Simulation summary

Compound; Space group; Method; Result
monoclinic Mg2PdF8; C2/m; r²SCAN; splitting of the top two valence bands 0.07 eV
BaYCr2O8; C2; r2SCAN+U; "mean atoms-in-molecules (AIM) basin volume for Ba 24.7 Å^3; mean atoms-in-molecules (AIM) basin volume for Y 13.1 Å^3; mean atoms-in-molecules (AIM) basin volume for Cr 7.5 Å^3; mean atoms-in-molecules (AIM) basin volume for O 18.1 Å^3"